DFT results

The band of the skeletal bend at Mo bonded to Cl and four O (mixed with the Zn-O stretch of O bonded to Mo and Zn; the higher in wavenumber of 2 such; one mode per cell) at the reacting site after the step O-H* + MoO2Cl2 → O-MoO2Cl* + HCl on hydroxyl-covered wurtzite-type ZnO(0001) with 5.6 bridged OH groups per nm² (1.1 nm² supercell) was studied in GGA-PBEsol (remark: such values missed their lab check in r2SCAN+rVV10; the slab has an unscreened polarization field; the product may have lower forms), where its harmonic wavenumber equals 412 cm-1.
Within rev-vdW-DF2, the band of the antisymmetric C-H stretch of CH2 bonded to C and N (the lower in wavenumber of 2 such; one mode per cell) at the reacting site after the step O-H* + Hf(NEtMe)4 → O-Hf(NEtMe)3* + HNEtMe on Si(100)-2×1 saturated with one OH and one H per dimer (OH groups aligned on one side of the row) (1.2 nm² supercell) (remark: the product may have lower forms) is found to have a harmonic wavenumber of 2845 cm-1.
Within rev-vdW-DF2, the band of the N-H stretch of weakly hydrogen-bonded NH2 bonded to Hf and Si (one mode per cell) at the reacting site after the step N-H* + Hf(NEtMe)4 → N-Hf(NEtMe)3* + HNEtMe on (101)-oriented alpha-cristobalite SiO<sub>2</sub> with 4.9 surface NH<sub>2</sub> sites per nm² (1.6 nm² supercell) (remark: such values missed their lab check in r2SCAN+rVV10; one of several forms of this termination; the product may have lower forms) is found to have a harmonic wavenumber of 3160 cm-1.
Within ωB97X-D3(BJ), gaseous ZrH2 (name: zirconium dihydride) is found to have a harmonic wavenumber (mode 1 of 3 in ascending order) of 576 cm-1, a harmonic wavenumber (mode 2 of 3 in ascending order) of 1615 cm-1 and a harmonic wavenumber (mode 3 of 3 in ascending order) of 1644 cm-1.
Within HSE06 at r2SCAN's lattice, a nearest-neighbor C<sub>N</sub>–Ge<sub>Si</sub> pair in beta-Si<sub>3</sub>N<sub>4</sub> (P6<sub>3</sub>/m) (charge -1, C1 symmetry, local vibrational mode: the only one) is found to have a harmonic wavenumber of 1196 cm-1.
Within HSE06 at r2SCAN's lattice, interstitial N next to interstitial N in wurtzite GaN (P63mc) (charge +2, Cs symmetry, local vibrational mode: the 2nd highest of 8 found about its light atoms, shared by the defect's N and N) (remark: the defect has a further local mode, which wasn't calculated) is found to have a harmonic wavenumber of 1364 cm-1.
Within GGA-PBEsol, the band of the bend of NH bonded to three Al (the higher in wavenumber of 2 such; one mode per cell) at the reacting site after the step N-H* + MoO2Cl2 → N-MoO2Cl* + HCl on (10-10) surface of AlN with one NH<sub>2</sub> group bonded to each outermost aluminum and one hydrogen atom to each outermost nitrogen (0.9 nm² supercell) (remark: the product may have lower forms) is found to have a harmonic wavenumber of 1025 cm-1.
Within PBEsol at r2SCAN's lattice, a nearest-neighbor Si<sub>Hf</sub>–O<sub>i</sub> pair in monoclinic HfO<sub>2</sub> (charge -2, at a 3-fold site of O, C1 symmetry, local vibrational mode: the 3rd highest of 3) (remark: its lab check passed, but had no case like this; may lie within the host's longitudinal optical band) is found to have a harmonic wavenumber of 816 cm-1.